Calculations on a Ge–vacancy defect pair (GeGa–VGa) in beta-gallium oxide (C2/m) (charge -1, spin 1/2, on the Ga site with 4 O at a mean 1.84 Å and the Ga site with 4 O at a mean 1.84 Å, about Cs symmetry, nucleus: Ga with 4 O at 1.84 Å, 4.23 Å from the atom with the most spin) with r2SCAN on HSE06 geometries (remark: this charge is never the stable one; the isotropic part lacks core polarization; in a test radical the isotropic part was over 25% off the all-electron value) yield an isotropic hyperfine parameter a(⁶⁹Ga) of -1.35 MHz and an anisotropic part (A∥ − a_iso)/2 of the ⁶⁹Ga hyperfine interaction of 3.61 MHz.